Relaxed structures from a DFT study of these cases:
- HfCl4 adsorbed on a full inhibitor layer of (dimethylamino)trimethylsilane (bound by SiMe3(NMe2) + H* → SiC3H9* + C2H7N; 2.3 per nm²) on hydroxylated rutile SnO2(110), with 4.7 terminal OH and 4.7 bridging OH per nm²
- the reaction O-[C3H9Si]* + HfCl4 → O-HfCl3* + [C3H9Si]Cl at a full inhibitor layer of (dimethylamino)trimethylsilane (bound by SiMe3(NMe2) + H* → SiC3H9* + C2H7N; 2.3 per nm²) on hydroxylated rutile SnO2(110), with 4.7 terminal OH and 4.7 bridging OH per nm²
- the reaction O-H* + HfCl4 → O-HfCl3* + HCl at a full inhibitor layer of (dimethylamino)trimethylsilane (bound by SiMe3(NMe2) + H* → SiC3H9* + C2H7N; 2.3 per nm²) on hydroxylated rutile SnO2(110), with 4.7 terminal OH and 4.7 bridging OH per nm²
- HfCl4 adsorbed on a full inhibitor layer of (dimethylamino)trimethylsilane (bound by SiMe3(NMe2) + H* → SiC3H9* + C2H7N; 2.3 per nm²), less one molecule per cell, on hydroxylated rutile SnO2(110), with 4.7 terminal OH and 4.7 bridging OH per nm²
- the reaction O-H* + HfCl4 → O-HfCl3* + HCl at a full inhibitor layer of (dimethylamino)trimethylsilane (bound by SiMe3(NMe2) + H* → SiC3H9* + C2H7N; 2.3 per nm²), less one molecule per cell, on hydroxylated rutile SnO2(110), with 4.7 terminal OH and 4.7 bridging OH per nm²
- the reaction O-[C3H9Si]* + HfCl4 → O-HfCl3* + [C3H9Si]Cl at a full inhibitor layer of (dimethylamino)trimethylsilane (bound by SiMe3(NMe2) + H* → SiC3H9* + C2H7N; 2.3 per nm²), less one molecule per cell, on hydroxylated rutile SnO2(110), with 4.7 terminal OH and 4.7 bridging OH per nm²

They can include metastable forms and reference structures, such as a clean host or a free molecule. Learned potentials proposed many of the starting structures, and made any amorphous part.

A slab (C6H40O108Si2Sn48), relaxed in r2SCAN+rVV10 with the first 90 atoms held:
204
Lattice="11.7086 0 0 4.0184 10.9974 0 0 0 32.5" pbc="T T F"
H 0.828 0.143 6.004
H 3.453 1.976 6.006
H 6.062 3.806 6
H 8.692 5.643 6.003
H 11.317 7.475 6.007
H 13.927 9.304 6.001
O 2.922 1.295 6.444
O 5.537 3.125 6.444
O 8.164 4.962 6.444
O 10.786 6.794 6.445
O 13.402 8.622 6.445
O 4.319 10.459 6.444
H 6.565 1.755 6.693
H 9.187 3.588 6.692
H 11.807 5.422 6.694
H 2.718 7.256 6.695
H 5.341 9.089 6.694
H 7.963 10.921 6.693
O 7.095 1.01 7.107
O 9.716 2.843 7.107
O 12.337 4.676 7.109
O 3.249 6.51 7.108
O 5.871 8.343 7.108
O 8.492 10.176 7.108
O 9.669 0.12 8.24
O 12.29 1.953 8.241
O 3.202 3.786 8.242
O 5.824 5.619 8.24
O 8.445 7.452 8.241
O 11.066 9.284 8.242
Sn 2.659 1.777 8.392
Sn 5.279 3.61 8.392
Sn 7.901 5.443 8.391
Sn 10.522 7.275 8.392
Sn 13.143 9.109 8.392
Sn 4.056 10.942 8.392
Sn 8.5 1.793 8.464
Sn 11.122 3.626 8.466
Sn 2.034 5.459 8.466
Sn 4.655 7.292 8.465
Sn 7.277 9.125 8.466
Sn 9.898 10.958 8.466
O 4.719 1.633 8.638
O 7.339 3.466 8.635
O 9.961 5.299 8.638
O 12.582 7.132 8.639
O 3.494 8.965 8.635
O 6.116 10.798 8.637
O 7.262 0.776 9.745
O 9.883 2.609 9.745
O 12.504 4.442 9.746
O 3.417 6.274 9.745
O 6.038 8.107 9.745
O 8.659 9.94 9.746
O 11.658 0.071 10.449
O 2.571 1.904 10.45
O 5.192 3.738 10.449
O 7.813 5.571 10.449
O 10.434 7.403 10.45
O 13.055 9.236 10.45
Sn 1.314 0.911 11.747
O 5.114 1.058 11.712
Sn 3.936 2.744 11.747
O 7.735 2.891 11.712
Sn 6.556 4.577 11.747
O 10.356 4.724 11.713
Sn 9.178 6.41 11.747
O 12.977 6.557 11.713
Sn 11.799 8.243 11.747
O 3.89 8.39 11.713
Sn 14.42 10.076 11.748
O 6.511 10.223 11.714
Sn 7.173 0.905 11.802
Sn 9.794 2.737 11.802
Sn 12.415 4.57 11.802
Sn 3.328 6.403 11.802
Sn 5.949 8.236 11.802
Sn 8.57 10.069 11.803
O 9.226 0.759 11.857
O 11.847 2.592 11.857
O 2.76 4.425 11.858
O 5.381 6.258 11.858
O 8.002 8.091 11.858
O 10.623 9.924 11.857
O 2.657 1.782 13.054
O 5.278 3.615 13.054
O 7.899 5.448 13.054
O 10.52 7.281 13.055
O 13.141 9.114 13.055
O 4.054 10.947 13.054
O 9.743 2.81 13.85
O 12.36 4.64 13.848
O 3.278 6.477 13.844
O 5.901 8.311 13.849
O 7.122 0.975 13.852
O 8.52 10.142 13.85
O 9.643 0.166 15.045
O 12.262 1.998 15.042
O 3.175 3.83 15.044
O 5.798 5.666 15.044
O 8.417 7.495 15.043
O 11.037 9.331 15.047
Sn 11.695 0.02 15.099
Sn 2.605 1.853 15.1
Sn 5.229 3.686 15.097
Sn 7.85 5.518 15.102
Sn 13.706 5.511 15.146
Sn 10.469 7.352 15.099
Sn 13.09 9.186 15.097
Sn 5.84 0.013 15.164
O 4.664 1.699 15.19
Sn 8.468 1.847 15.158
O 7.289 3.533 15.193
Sn 11.082 3.676 15.16
O 9.908 5.365 15.193
O 12.529 7.198 15.19
Sn 4.622 7.348 15.152
O 3.441 9.031 15.187
Sn 7.246 9.179 15.158
O 6.064 10.864 15.197
O 12.454 4.512 16.447
O 3.369 6.34 16.438
O 7.211 0.856 16.454
O 9.832 2.681 16.466
O 5.988 8.189 16.454
O 8.606 10.007 16.464
O 5.15 3.807 17.15
O 12.996 9.325 17.149
O 11.611 0.15 17.156
O 2.509 1.98 17.158
O 7.761 5.648 17.162
O 10.376 7.48 17.155
O 5.045 1.112 18.226
O 12.928 6.624 18.237
O 3.825 8.452 18.221
O 7.699 2.963 18.292
O 10.306 4.785 18.264
O 6.474 10.287 18.316
Sn 1.281 0.96 18.441
Sn 3.904 2.795 18.424
Sn 6.521 4.628 18.439
Sn 9.145 6.46 18.439
Sn 11.767 8.295 18.423
Sn 14.383 10.128 18.429
Sn 7.114 0.986 18.503
Sn 9.747 2.807 18.541
Sn 12.367 4.647 18.496
Sn 3.275 6.477 18.488
Sn 5.89 8.308 18.508
Sn 8.524 10.136 18.54
O 2.734 4.469 18.647
O 5.35 6.298 18.65
O 9.192 0.802 18.671
O 11.827 2.637 18.688
O 7.97 8.132 18.685
O 10.598 9.966 18.668
O 2.685 1.758 19.799
O 5.302 3.575 19.785
O 7.926 5.415 19.8
O 10.566 7.237 19.785
O 13.17 9.073 19.785
O 4.092 10.892 19.785
H 3.214 1.025 20.218
H 5.837 2.806 20.177
H 8.448 4.679 20.225
H 11.111 6.49 20.187
H 13.703 8.327 20.196
H 4.612 10.114 20.177
O 6.734 1.453 20.427
O 12.159 5.188 20.437
O 3.024 6.97 20.44
O 5.488 8.737 20.441
O 9.519 3.282 20.477
O 8.329 10.64 20.485
H 6.098 0.8 20.761
H 4.869 8.073 20.785
H 11.7 4.501 20.938
H 2.493 6.292 20.883
H 8.687 0.402 21.502
H 7.483 7.745 21.568
H 10.437 0.38 21.781
H 9.238 7.82 21.796
Si 9.547 2.673 22.019
Si 8.241 10.063 22.043
C 9.491 0.816 22.108
C 8.28 8.207 22.15
H 12.023 2.848 22.285
H 5.8 10.407 22.313
H 7.163 3.149 22.455
H 10.668 10.361 22.562
H 2.676 0.881 22.732
C 11.148 3.203 22.84
C 6.697 10.787 22.804
C 8.107 3.458 22.909
H 8.162 4.549 22.87
H 5.744 0.812 23.013
H 11.236 4.285 22.978
C 9.723 10.717 22.981
H 9.323 0.512 23.146
H 8.16 7.902 23.194
H 11.209 2.752 23.834
H 6.633 10.531 23.865
H 8.087 3.164 23.961
H 9.676 10.366 24.016

A slab (C6Cl4H40HfO108Si2Sn48), relaxed in r2SCAN+rVV10 with the first 90 atoms held:
209
Lattice="11.7086 0 0 4.0184 10.9974 0 0 0 32.5" pbc="T T F"
H 0.828 0.143 6.004
H 3.453 1.976 6.006
H 6.062 3.806 6
H 8.692 5.643 6.003
H 11.317 7.475 6.007
H 13.927 9.304 6.001
O 2.922 1.295 6.444
O 5.537 3.125 6.444
O 8.164 4.962 6.444
O 10.786 6.794 6.445
O 13.402 8.622 6.445
O 4.319 10.459 6.444
H 6.565 1.755 6.693
H 9.187 3.588 6.692
H 11.807 5.422 6.694
H 2.718 7.256 6.695
H 5.341 9.089 6.694
H 7.963 10.921 6.693
O 7.095 1.01 7.107
O 9.716 2.843 7.107
O 12.337 4.676 7.109
O 3.249 6.51 7.108
O 5.871 8.343 7.108
O 8.492 10.176 7.108
O 9.669 0.12 8.24
O 12.29 1.953 8.241
O 3.202 3.786 8.242
O 5.824 5.619 8.24
O 8.445 7.452 8.241
O 11.066 9.284 8.242
Sn 2.659 1.777 8.392
Sn 5.279 3.61 8.392
Sn 7.901 5.443 8.391
Sn 10.522 7.275 8.392
Sn 13.143 9.109 8.392
Sn 4.056 10.942 8.392
Sn 8.5 1.793 8.464
Sn 11.122 3.626 8.466
Sn 2.034 5.459 8.466
Sn 4.655 7.292 8.465
Sn 7.277 9.125 8.466
Sn 9.898 10.958 8.466
O 4.719 1.633 8.638
O 7.339 3.466 8.635
O 9.961 5.299 8.638
O 12.582 7.132 8.639
O 3.494 8.965 8.635
O 6.116 10.798 8.637
O 7.262 0.776 9.745
O 9.883 2.609 9.745
O 12.504 4.442 9.746
O 3.417 6.274 9.745
O 6.038 8.107 9.745
O 8.659 9.94 9.746
O 11.658 0.071 10.449
O 2.571 1.904 10.45
O 5.192 3.738 10.449
O 7.813 5.571 10.449
O 10.434 7.403 10.45
O 13.055 9.236 10.45
Sn 1.314 0.911 11.747
O 5.114 1.058 11.712
Sn 3.936 2.744 11.747
O 7.735 2.891 11.712
Sn 6.556 4.577 11.747
O 10.356 4.724 11.713
Sn 9.178 6.41 11.747
O 12.977 6.557 11.713
Sn 11.799 8.243 11.747
O 3.89 8.39 11.713
Sn 14.42 10.076 11.748
O 6.511 10.223 11.714
Sn 7.173 0.905 11.802
Sn 9.794 2.737 11.802
Sn 12.415 4.57 11.802
Sn 3.328 6.403 11.802
Sn 5.949 8.236 11.802
Sn 8.57 10.069 11.803
O 9.226 0.759 11.857
O 11.847 2.592 11.857
O 2.76 4.425 11.858
O 5.381 6.258 11.858
O 8.002 8.091 11.858
O 10.623 9.924 11.857
O 2.657 1.782 13.054
O 5.278 3.615 13.054
O 7.899 5.448 13.054
O 10.52 7.281 13.055
O 13.141 9.114 13.055
O 4.054 10.947 13.054
O 9.746 2.8 13.848
O 12.366 4.636 13.843
O 3.285 6.473 13.846
O 7.13 0.967 13.852
O 5.906 8.3 13.853
O 8.526 10.13 13.85
Sn 11.698 0.013 15.1
O 9.645 0.161 15.067
Sn 2.609 1.845 15.091
O 12.26 1.995 15.052
Sn 5.236 3.682 15.094
Sn 11.081 3.673 15.149
O 3.178 3.829 15.054
Sn 7.851 5.514 15.103
Sn 13.715 5.509 15.139
O 5.799 5.665 15.055
Sn 10.474 7.347 15.102
O 8.42 7.491 15.067
Sn 13.096 9.18 15.106
O 11.045 9.325 15.071
Sn 5.842 0.01 15.164
O 4.668 1.697 15.174
Sn 8.473 1.847 15.162
O 7.295 3.531 15.175
O 9.909 5.363 15.186
O 12.533 7.195 15.191
Sn 4.622 7.344 15.158
O 3.441 9.027 15.184
Sn 7.243 9.175 15.167
O 6.064 10.857 15.173
O 7.217 0.862 16.448
O 12.428 4.553 16.428
O 9.825 2.713 16.471
O 3.34 6.376 16.454
O 5.962 8.198 16.466
O 8.611 10 16.457
O 2.521 1.943 17.13
O 5.187 3.795 17.139
O 11.629 0.099 17.158
O 7.785 5.613 17.167
O 10.417 7.432 17.169
O 13.034 9.269 17.179
O 5.06 1.101 18.186
O 7.722 2.965 18.321
O 6.481 10.279 18.273
Sn 1.298 0.94 18.429
Sn 3.921 2.767 18.383
O 10.359 4.797 18.377
Sn 9.146 6.452 18.437
O 12.922 6.606 18.436
Sn 11.761 8.297 18.441
O 3.808 8.408 18.368
Sn 7.123 0.983 18.496
O 2.737 4.422 18.467
Sn 6.532 4.615 18.457
Sn 12.402 4.6 18.462
Sn 3.293 6.425 18.517
Sn 5.895 8.305 18.53
Sn 8.524 10.131 18.539
Sn 14.398 10.123 18.453
O 9.205 0.802 18.636
O 11.838 2.611 18.605
Sn 9.765 2.798 18.56
O 5.372 6.293 18.639
O 7.966 8.123 18.638
O 10.597 9.975 18.622
O 2.692 1.765 19.767
O 5.281 3.57 19.765
O 7.952 5.412 19.804
O 10.444 7.386 19.764
O 13.093 9.183 19.775
O 4.102 10.898 19.792
H 3.23 1.038 20.192
H 5.815 2.806 20.175
H 4.625 10.138 20.217
H 8.459 4.708 20.278
O 6.728 1.482 20.405
O 5.635 8.874 20.436
O 9.657 3.227 20.515
O 12.429 4.717 20.538
O 3.095 6.245 20.509
O 8.335 10.707 20.46
H 10.63 7.078 20.684
H 13.322 8.953 20.704
H 6.116 0.827 20.777
H 11.602 4.322 20.87
H 5.492 8.155 21.072
H 4.548 6.036 21.323
H 8.522 0.336 21.398
H 7.916 7.878 21.428
H 10.27 0.177 21.684
Hf 13.486 5.989 21.883
C 9.353 0.669 22.013
Si 9.589 2.513 22.025
Cl 5.637 6.075 22.084
Si 8.166 10.277 22.063
H 12.067 2.448 22.239
H 5.715 10.74 22.224
C 8.184 8.437 22.324
H 7.267 3.266 22.439
Cl 11.143 6.435 22.544
H 2.648 1.189 22.606
H 9.174 8.116 22.649
Cl 13.926 8.245 22.645
C 2.603 0.101 22.714
H 10.576 10.588 22.654
C 11.234 2.764 22.874
C 8.23 3.399 22.937
H 9.166 0.342 23.041
H 5.659 1.088 22.954
H 8.433 4.472 23
C 9.62 10.995 22.997
H 7.477 8.153 23.107
H 11.411 3.788 23.201
Cl 2.679 4.531 23.433
H 11.272 2.135 23.768
H 6.52 10.888 23.782
H 8.13 3.023 23.959
H 9.523 10.72 24.052

A slab (C6Cl3H39HfO108Si2Sn48), relaxed in r2SCAN+rVV10 with the first 90 atoms held:
207
Lattice="11.7086 0 0 4.0184 10.9974 0 0 0 32.5" pbc="T T F"
H 0.828 0.143 6.004
H 3.453 1.976 6.006
H 6.062 3.806 6
H 8.692 5.643 6.003
H 11.317 7.475 6.007
H 13.927 9.304 6.001
O 2.922 1.295 6.444
O 5.537 3.125 6.444
O 8.164 4.962 6.444
O 10.786 6.794 6.445
O 13.402 8.622 6.445
O 4.319 10.459 6.444
H 6.565 1.755 6.693
H 9.187 3.588 6.692
H 11.807 5.422 6.694
H 2.718 7.256 6.695
H 5.341 9.089 6.694
H 7.963 10.921 6.693
O 7.095 1.01 7.107
O 9.716 2.843 7.107
O 12.337 4.676 7.109
O 3.249 6.51 7.108
O 5.871 8.343 7.108
O 8.492 10.176 7.108
O 9.669 0.12 8.24
O 12.29 1.953 8.241
O 3.202 3.786 8.242
O 5.824 5.619 8.24
O 8.445 7.452 8.241
O 11.066 9.284 8.242
Sn 2.659 1.777 8.392
Sn 5.279 3.61 8.392
Sn 7.901 5.443 8.391
Sn 10.522 7.275 8.392
Sn 13.143 9.109 8.392
Sn 4.056 10.942 8.392
Sn 8.5 1.793 8.464
Sn 11.122 3.626 8.466
Sn 2.034 5.459 8.466
Sn 4.655 7.292 8.465
Sn 7.277 9.125 8.466
Sn 9.898 10.958 8.466
O 4.719 1.633 8.638
O 7.339 3.466 8.635
O 9.961 5.299 8.638
O 12.582 7.132 8.639
O 3.494 8.965 8.635
O 6.116 10.798 8.637
O 7.262 0.776 9.745
O 9.883 2.609 9.745
O 12.504 4.442 9.746
O 3.417 6.274 9.745
O 6.038 8.107 9.745
O 8.659 9.94 9.746
O 11.658 0.071 10.449
O 2.571 1.904 10.45
O 5.192 3.738 10.449
O 7.813 5.571 10.449
O 10.434 7.403 10.45
O 13.055 9.236 10.45
Sn 1.314 0.911 11.747
O 5.114 1.058 11.712
Sn 3.936 2.744 11.747
O 7.735 2.891 11.712
Sn 6.556 4.577 11.747
O 10.356 4.724 11.713
Sn 9.178 6.41 11.747
O 12.977 6.557 11.713
Sn 11.799 8.243 11.747
O 3.89 8.39 11.713
Sn 14.42 10.076 11.748
O 6.511 10.223 11.714
Sn 7.173 0.905 11.802
Sn 9.794 2.737 11.802
Sn 12.415 4.57 11.802
Sn 3.328 6.403 11.802
Sn 5.949 8.236 11.802
Sn 8.57 10.069 11.803
O 9.226 0.759 11.857
O 11.847 2.592 11.857
O 2.76 4.425 11.858
O 5.381 6.258 11.858
O 8.002 8.091 11.858
O 10.623 9.924 11.857
O 2.657 1.782 13.054
O 5.278 3.615 13.054
O 7.899 5.448 13.054
O 10.52 7.281 13.055
O 13.141 9.114 13.055
O 4.054 10.947 13.054
O 12.359 4.638 13.846
O 3.278 6.475 13.842
O 5.905 8.308 13.848
O 7.128 0.97 13.853
O 9.745 2.806 13.852
O 8.524 10.136 13.851
O 12.261 1.997 15.045
O 3.176 3.83 15.046
Sn 11.698 0.018 15.097
O 9.645 0.166 15.056
Sn 2.607 1.85 15.099
Sn 5.231 3.684 15.097
Sn 7.851 5.515 15.103
Sn 13.706 5.508 15.138
O 5.798 5.665 15.05
Sn 4.623 7.347 15.145
Sn 10.47 7.348 15.103
O 8.418 7.491 15.055
Sn 13.093 9.185 15.096
O 11.039 9.326 15.062
Sn 5.842 0.013 15.166
O 4.665 1.698 15.182
Sn 8.471 1.85 15.164
O 7.29 3.532 15.184
Sn 11.082 3.673 15.161
O 9.909 5.363 15.194
O 12.529 7.196 15.193
O 3.442 9.029 15.18
Sn 7.246 9.177 15.163
O 6.065 10.861 15.187
O 12.446 4.527 16.445
O 3.356 6.354 16.433
O 7.212 0.865 16.452
O 9.826 2.706 16.479
O 5.973 8.19 16.453
O 8.608 10.003 16.462
O 2.514 1.972 17.149
O 5.164 3.797 17.147
O 11.62 0.134 17.151
O 7.779 5.621 17.166
O 10.389 7.449 17.167
O 13.016 9.303 17.153
O 5.048 1.102 18.217
O 7.712 2.963 18.309
O 12.916 6.611 18.313
O 3.811 8.438 18.26
O 6.474 10.277 18.298
Sn 1.29 0.948 18.435
Sn 3.914 2.777 18.42
Sn 6.524 4.619 18.444
O 10.348 4.801 18.365
Sn 11.766 8.299 18.417
Sn 14.39 10.135 18.429
Sn 7.115 0.986 18.502
Sn 12.394 4.622 18.495
Sn 3.282 6.461 18.476
Sn 9.14 6.453 18.45
Sn 5.884 8.306 18.511
Sn 8.527 10.123 18.543
Sn 9.756 2.804 18.567
O 2.751 4.456 18.582
O 7.954 8.118 18.646
O 10.608 9.975 18.623
O 9.197 0.802 18.659
O 11.831 2.625 18.651
O 5.353 6.294 18.651
O 2.684 1.748 19.778
O 5.304 3.572 19.775
O 7.928 5.411 19.809
O 10.475 7.376 19.759
O 13.143 9.116 19.789
O 4.09 10.895 19.781
H 3.203 1.033 20.234
H 5.827 2.81 20.191
H 8.451 4.683 20.246
H 4.608 10.125 20.191
H 13.636 8.422 20.275
O 6.741 1.449 20.423
O 2.979 6.728 20.446
O 5.524 8.78 20.439
O 9.573 3.283 20.505
O 12.438 4.848 20.546
O 8.335 10.609 20.477
H 10.786 7.086 20.646
H 6.135 0.785 20.788
H 11.702 4.355 20.943
H 5.031 8.09 20.906
H 7.642 7.712 21.326
H 8.723 0.365 21.471
H 10.454 0.419 21.852
Hf 2.159 5.862 21.918
Si 8.215 10.036 22.042
C 9.472 0.811 22.123
Si 9.467 2.668 22.054
H 9.16 7.751 22.244
C 8.158 8.175 22.165
H 7.041 3.139 22.308
H 5.786 10.459 22.32
Cl 3.071 3.751 22.444
Cl 11.82 7.046 22.523
H 10.655 10.234 22.525
H 11.909 2.88 22.57
H 2.709 0.916 22.705
C 7.954 3.432 22.828
H 8.016 4.524 22.825
C 6.701 10.824 22.79
H 5.791 0.719 23.008
C 10.974 3.255 22.996
C 9.732 10.626 22.961
H 9.259 0.489 23.147
H 11.022 4.345 23.073
H 7.616 7.895 23.073
Cl 3.365 7.069 23.562
H 7.856 3.118 23.871
H 6.64 10.584 23.855
H 10.928 2.874 24.02
H 9.691 10.264 23.992

A slab (C6Cl4H40HfO108Si2Sn48), relaxed in r2SCAN+rVV10 with the first 90 atoms held:
209
Lattice="11.7086 0 0 4.0184 10.9974 0 0 0 32.5" pbc="T T F"
H 0.828 0.143 6.004
H 3.453 1.976 6.006
H 6.062 3.806 6
H 8.692 5.643 6.003
H 11.317 7.475 6.007
H 13.927 9.304 6.001
O 2.922 1.295 6.444
O 5.537 3.125 6.444
O 8.164 4.962 6.444
O 10.786 6.794 6.445
O 13.402 8.622 6.445
O 4.319 10.459 6.444
H 6.565 1.755 6.693
H 9.187 3.588 6.692
H 11.807 5.422 6.694
H 2.718 7.256 6.695
H 5.341 9.089 6.694
H 7.963 10.921 6.693
O 7.095 1.01 7.107
O 9.716 2.843 7.107
O 12.337 4.676 7.109
O 3.249 6.51 7.108
O 5.871 8.343 7.108
O 8.492 10.176 7.108
O 9.669 0.12 8.24
O 12.29 1.953 8.241
O 3.202 3.786 8.242
O 5.824 5.619 8.24
O 8.445 7.452 8.241
O 11.066 9.284 8.242
Sn 2.659 1.777 8.392
Sn 5.279 3.61 8.392
Sn 7.901 5.443 8.391
Sn 10.522 7.275 8.392
Sn 13.143 9.109 8.392
Sn 4.056 10.942 8.392
Sn 8.5 1.793 8.464
Sn 11.122 3.626 8.466
Sn 2.034 5.459 8.466
Sn 4.655 7.292 8.465
Sn 7.277 9.125 8.466
Sn 9.898 10.958 8.466
O 4.719 1.633 8.638
O 7.339 3.466 8.635
O 9.961 5.299 8.638
O 12.582 7.132 8.639
O 3.494 8.965 8.635
O 6.116 10.798 8.637
O 7.262 0.776 9.745
O 9.883 2.609 9.745
O 12.504 4.442 9.746
O 3.417 6.274 9.745
O 6.038 8.107 9.745
O 8.659 9.94 9.746
O 11.658 0.071 10.449
O 2.571 1.904 10.45
O 5.192 3.738 10.449
O 7.813 5.571 10.449
O 10.434 7.403 10.45
O 13.055 9.236 10.45
Sn 1.314 0.911 11.747
O 5.114 1.058 11.712
Sn 3.936 2.744 11.747
O 7.735 2.891 11.712
Sn 6.556 4.577 11.747
O 10.356 4.724 11.713
Sn 9.178 6.41 11.747
O 12.977 6.557 11.713
Sn 11.799 8.243 11.747
O 3.89 8.39 11.713
Sn 14.42 10.076 11.748
O 6.511 10.223 11.714
Sn 7.173 0.905 11.802
Sn 9.794 2.737 11.802
Sn 12.415 4.57 11.802
Sn 3.328 6.403 11.802
Sn 5.949 8.236 11.802
Sn 8.57 10.069 11.803
O 9.226 0.759 11.857
O 11.847 2.592 11.857
O 2.76 4.425 11.858
O 5.381 6.258 11.858
O 8.002 8.091 11.858
O 10.623 9.924 11.857
O 2.657 1.782 13.054
O 5.278 3.615 13.054
O 7.899 5.448 13.054
O 10.52 7.281 13.055
O 13.141 9.114 13.055
O 4.054 10.947 13.054
O 12.359 4.628 13.841
O 3.288 6.47 13.837
O 5.912 8.3 13.848
O 7.134 0.965 13.86
O 9.745 2.797 13.854
O 8.532 10.132 13.852
Sn 11.698 0.012 15.097
O 9.644 0.164 15.063
Sn 2.613 1.843 15.096
O 12.263 1.993 15.06
Sn 5.236 3.678 15.098
O 3.181 3.827 15.06
Sn 7.851 5.509 15.104
Sn 13.711 5.51 15.121
O 5.798 5.66 15.062
Sn 4.624 7.345 15.149
Sn 10.474 7.346 15.098
O 8.42 7.486 15.073
Sn 13.097 9.182 15.096
O 11.043 9.328 15.072
Sn 5.848 0.013 15.176
O 4.671 1.696 15.174
Sn 8.474 1.848 15.177
O 7.291 3.529 15.179
Sn 11.073 3.663 15.163
O 9.909 5.36 15.191
O 12.532 7.195 15.176
O 3.443 9.025 15.164
Sn 7.252 9.177 15.165
O 6.065 10.857 15.18
O 12.439 4.542 16.413
O 3.343 6.363 16.432
O 5.972 8.194 16.449
O 7.198 0.9 16.477
O 9.803 2.718 16.502
O 8.606 10.017 16.467
O 11.621 0.104 17.148
O 2.556 1.929 17.143
O 5.202 3.754 17.159
O 7.781 5.576 17.172
O 10.409 7.437 17.158
O 13.03 9.286 17.151
O 5.045 1.091 18.281
O 12.908 6.597 18.314
O 3.832 8.439 18.257
O 6.492 10.28 18.326
Sn 1.294 0.929 18.413
Sn 3.915 2.774 18.416
Sn 12.391 4.611 18.434
O 10.338 4.799 18.388
Sn 9.137 6.454 18.416
Sn 11.775 8.291 18.421
Sn 14.387 10.115 18.441
Sn 7.128 0.975 18.534
O 11.864 2.621 18.513
O 7.745 2.968 18.481
Sn 6.521 4.608 18.47
Sn 3.275 6.467 18.489
Sn 5.89 8.294 18.504
Sn 9.794 2.793 18.628
O 2.754 4.46 18.558
O 5.335 6.274 18.624
O 7.949 8.114 18.586
O 10.629 9.965 18.581
Sn 8.537 10.112 18.561
O 9.202 0.789 18.68
O 2.662 1.775 19.733
O 10.443 7.38 19.746
O 5.288 3.559 19.809
O 7.836 5.56 19.777
O 13.164 9.053 19.797
O 4.073 10.905 19.774
H 5.8 2.791 20.214
H 13.662 8.296 20.22
H 4.579 10.158 20.214
O 2.826 6.773 20.443
O 5.417 8.661 20.427
O 6.686 1.328 20.466
O 12.379 4.774 20.496
O 8.494 10.287 20.535
H 2.319 2.05 20.611
O 10.089 3.085 20.594
H 8.221 5.259 20.628
H 10.59 6.992 20.627
H 5.975 0.698 20.683
H 13.109 5.348 20.814
H 3.61 6.953 20.979
H 6.196 8.77 20.984
H 11.132 9.461 21.518
H 8.375 0.104 21.811
H 9.937 0.898 21.821
H 7.722 3.35 21.862
Hf 11.234 3.836 21.959
H 7.488 7.616 22.016
Si 8.729 9.82 22.091
Cl 0.976 1.884 22.218
Cl 9.577 5.677 22.24
C 10.487 9.232 22.368
C 9.159 0.485 22.463
H 10.538 8.157 22.553
H 6.335 2.698 22.733
C 7.552 8.486 22.676
C 7.353 3.069 22.847
H 5.071 1.141 22.925
H 6.545 8.863 22.879
H 3.368 0.702 23.001
H 13.599 10.653 23.036
C 4.382 0.324 23.149
H 10.922 9.717 23.245
Cl 12.711 5.168 23.405
H 7.331 3.951 23.489
Si 8.448 1.77 23.585
H 7.937 8.109 23.628
H 4.491 0.082 24.21
Cl 10.17 2.917 24.234
H 6.87 0.512 24.965
C 7.771 1.096 25.173
H 8.489 0.442 25.67
H 7.495 1.898 25.859
